Simulation summary

compound	space group	system	functional	remark	result
Bi single atom on defective free-standing 1H-WSe2 monolayer with one missing W atom	-	where it lands from below	r2SCAN+rVV10	this method missed its lab check	vertical displacement from the sheet midplane, upward positive -2.84 Å
tin-doped ZrO2 in the polar Pca2_1 phase, Sn on 6.25% of cation sites	-	stress-free, one quasi-random Zr30Sn2O64 cell, uniform polarization reversal with the polar and spacer layers swapping roles	r2SCAN+rVV10	not checked against measurements; another path to the same state is lower	polarization reversal barrier 82.6 meV per formula unit
W(110) without adsorbates	-	recoil ejection of W from the surface, kick along the outward normal to the W atom, which has 10 W-W bonds to the surface and is outermost, 0.85 nm² cell at 0 K	r²SCAN	this method missed its lab check on differences between elements' cohesive energies; the free atom's calculated spin isn't the real one's	unrelaxed removal energy of neutral W (all atoms fixed) 10.13 eV
clean Si(001)-2×1	-	reaction PH3(g) → PH2* + H* (dissociative adsorption) at neighbouring atoms of two dimers in one row (bare Si and bare Si), 2.36 nm² cell	HSE06-D3(BJ)//r2SCAN+rVV10	not checked against measurements; the path was followed in a higher electronic state	reaction energy with the separated reactants as the zero of energy, to the product -2.24 eV
gaseous ZnEt(SiMe3)	-	name: ethyl(trimethylsilyl)zinc	ωB97M-V without VV10//ωB97X-D3(BJ)	not checked against measurements	orientationally averaged static electronic polarizability 18.2 Å3
dissociation of adsorbed SiBrCl3 into adsorbed SiCl3 and adsorbed Br on the Si-terminated (021) surface of C49-TiSi2 (indexed with a < c < b)	-	-	r2SCAN+rVV10//rev-vdW-DF2	the same calculation in rev-vdW-DF2 missed its lab check; the saddle is mainly another motion than the bond's breaking	intrinsic activation energy of the surface step, from the adsorbed reactant 0.60 eV; saddle-point energy with respect to the gaseous reactant 0.21 eV
[Pt(H2O)4]²⁺ + NH3 ⇌ [Pt(NH3)(H2O)3]²⁺ + H2O in water	-	-	ωB97M-V/SMD//B3LYP-D4 with 12 explicit outer waters plus a DLPNO-CCSD(T) correction found without them	the same calculation in ωB97M-V/SMD missed its lab check; the method's mean absolute error on like measurements is 2.3 log units	log₁₀ K_bind (25 °C) 13.4
B + Kr system (two neutral atoms in free space)	-	lowest electronic state found, spin-unrestricted	scalar-relativistic r2SCAN	-	expectation value of the total spin-squared operator S² at r = 0.9 Å 0.76; expectation value of the total spin-squared operator S² at r = 1 Å 0.76; expectation value of the total spin-squared operator S² at r = 1.1 Å 0.76; expectation value of the total spin-squared operator S² at r = 1.2 Å 0.76; expectation value of the total spin-squared operator S² at r = 1.3 Å 0.76; expectation value of the total spin-squared operator S² at r = 1.4 Å 0.76
gas-phase reaction SiFBrI⁻ → SiBrI⁻ + F	-	-	ωB97M-V//ωB97X-D3(BJ)	not checked against measurements	dissociation energy (T = 0 K) 6.18 eV
gas-phase reaction IrCl2 → IrCl + Cl	-	-	r2SCAN-D4//PBE0-D3(BJ)	not checked against measurements; spin-orbit coupling is treated only roughly	bond strength as the dissociation enthalpy at T = 298 K 415.8 kJ mol⁻¹
unpassivated MgO(100) surface	-	top Mg atom (originally bonded to 5 O) carrying 1 acac (the surface has 1 H on its O atoms), 1.41 nm² cell	r2SCAN+rVV10	-	Bader net atomic charge (NAC) of Mg 1.75 e; sum of the Bader charges of the ligands -0.92 e; Δz(Mg), outward positive 0.15 Å; shortest bond distance from the Mg atom to the surface 2.03 Å; remaining back-bond count of the Mg atom to the surface 5
the reaction CH3CH2OH* → CH3CH2O* + H* on Ir(111)	-	-	r2SCAN+rVV10//rev-vdW-DF2	the same calculation in rev-vdW-DF2 missed its lab check	intrinsic activation energy of the surface step, from the adsorbed reactant 0.77 eV; saddle-point energy with respect to the gaseous reactant -0.23 eV
initially adsorbate-free β-Ga2O3(010) surface in a rearranged configuration, carrying adsorbed H at 10.2/nm²	-	1.37 nm² cell	r2SCAN+rVV10	a rebuilt layer, which a real surface needn't reach	mean Bader charge before modification of surface O bonded to 1 H of the added atoms -1.26 e; Q_Bader (mean, after modification) of surface O bonded to 1 added H -1.28 e; mean O–Ga back-bond length before modification, for back bonds that stay intact, surface O bonded to 1 of the added H 1.881 Å; post-modification average O–Ga back-bond distance (unbroken bonds) at surface O sites with 1 added H 1.967 Å
surface reaction RhH(PF3)2_ads → RhH(PF3)_ads + PF3_ads at the Al/Rh-terminated (110) surface of RhAl	-	-	r2SCAN+rVV10//rev-vdW-DF2	the same calculation in rev-vdW-DF2 missed its lab check; no saddle, as the path falls straight to the products	barrier along the proposed path, relative to the adsorbed reactant 0.62 eV
amorphous InGaZnO4 of low density (4.75 g/cm³)	-	O atom (bonded to 3 In and 1 Zn; 3.02 Å from the defect) at an O vacancy holding one H (charge +1; as H on metal; the missing O was bonded to 1 In, 1 Ga and 1 Zn; nearest metals In at 2.0 Å, Zn at 2.0 Å, Ga at 3.4 Å, In at 3.6 Å and Zn at 4.1 Å)	HSE06 on r2SCAN geometries	such values missed their lab check; a learned potential made the glass	electric quadrupole coupling constant C_Q of the O-17 nucleus 2.61 MHz
beta-MoSi2	P6222, No. 180	interstitial oxygen	r2SCAN with HSE06 band edges	a further charge may be stable; a lower state may be missing; a charge may not be stable; this method missed its lab check	maximum stable charge state, q_max 0.00 e; lowest stable charge state -2 e
cubic GaAs	F-43m, No. 216	As knock-on, bonded to 4 Ga, 144-atom cell at 0 K, kicked along [1 0.08 0.09], 55° from pointing at a bonded neighbour, on a line that passes 1.5 Å from the Ga atom 4.5 Å ahead	r2SCAN molecular dynamics	-	maximum displacement of the primary knock-on atom after a recoil of 6.91 eV 1.63 Å; maximum displacement of the primary knock-on atom after a recoil of 8.29 eV 1.97 Å; maximum displacement of the primary knock-on atom after a recoil of 9.95 eV 2.49 Å; maximum displacement of the primary knock-on atom after a recoil of 11.9 eV 2.96 Å; maximum displacement of the primary knock-on atom after a recoil of 13.1 eV 3.16 Å; maximum displacement of the primary knock-on atom after a recoil of 14.3 eV 5.21 Å
the reactant complex of the gas-phase ligand exchange Cu(dmap)2 + SiH2Cl2 → Cu(dmap)Cl + SiH2ClOCH(CH2N(CH3)2)(CH3)	-	doublet; dmap: 1-dimethylamino-2-propoxide	ωB97X-D3(BJ)	-	ΔS(298 K, 1 bar) relative to separated reactants -185.3 J/(mol K); net Hirshfeld charge on the first reactant moiety 0.33 e; fragment spin population of reactant 1 0.99
wurtzite GaN	P63mc, No. 186	interstitial ruthenium, in its lowest form at each charge	HSE06	the spin is unsure; not checked against measurements	relaxation volume in charge state 0 21.0 Å3; rate of change of formation energy with (001) in-plane biaxial tensile strain at charge 0 -321 meV/%; strain sensitivity of the defect formation energy under [100] uniaxial tensile stress, signed minimum over orientations (q = 0) -112 meV/%; dE_f/dε for uniaxial stress ∥ [100] (ε > 0 in tension, q = 0, max. over orientations) -102 meV/%
Si0.5Ge0.5(100) (2×1) reconstruction with one F on each atom of the dimers	-	etch step F2(g) → F (on a further Si) + F (on its neighbour Ge and a further Si), with the surface's Ge-Si parted (the first reaction of F2 near the Ge-Ge back bond of (*Ge)2GeF2; once the site has reacted with 1 F2), 1.22 nm² cell	r2SCAN+rVV10	one random arrangement of the alloy; the saddle may be that of another motion	ZPE correction to E_a (from the adsorbed state) -0.01 eV; zero-point energy correction to the transition-state energy, relative to the separated reactants 0.01 eV
Al0.67Sc0.33N in the zinc blende structure with zinc occupying 12.5% of the cation sites and compensating vacancies at 4.17% of the nitrogen sites	-	stress-free, one quasi-random Al26Sc16Zn6N46 cell	r2SCAN+rVV10	-	effective coordination number of N 3.8; d_mean(N), bond length 1.953 Å
gas-phase reaction SiH3N(CH3)2 → SiH2N(CH3)2 + H	-	-	PBE0-D3(BJ)	not checked against measurements	reaction enthalpy at 298 K 351.0 kJ mol⁻¹; entropy of reaction at 298 K and 1 bar 115 J/(mol K)
EtSH adsorbed on bare CoSi2(111), ending in a Si-Co-Si trilayer	-	coverage 0.91 per nm², intact	r2SCAN+rVV10	-	shortest bond length between an S atom of the adsorbate and an Co atom of the surface 2.23 Å; largest S-C bond length change, adsorbed minus free molecule 0.021 Å; largest S-H bond length change, adsorbed minus free molecule 0.014 Å
interstitial H near the interface between nitrided SiO2 and the polar faces of 4H-SiC	-	1.0 Å into the amorphous SiO2 from interface 2, the C face, (000-1), of 4H-SiC against nitrided SiO2, bonded to 1 O at charge +1, bonded to 1 O at charge -1	HSE06	one site in one model; the H stays a proton, with its electrons on the stack's own atoms; this method missed its lab check	trap energy E_T − E_V for the 0/-1 transition, with respect to the a-SiO2 valence band 3.67 eV; energy from the 0/-1 transition level up to the amorphous SiO2 CBM 3.80 eV